{"compound": "In1 O4 W1", "space_group": "P2_1/c, #14", "system": "(001) surface plane, d_slab = 10.6 Å", "method": "DFT-PBEsol", "electron affinity [eV]": 4.95}